First-principles data

crystal; symmetry; functional; volume [Å3/atom]
GdMoO4F; #14; r2SCAN+U; 14.5
RbIn3O5; #62; r2SCAN meta-GGA; 15.2
Fe11Ti5O24; #1; r2SCAN+U; 10.4
WAl5; #182; r2SCAN meta-GGA; 15.1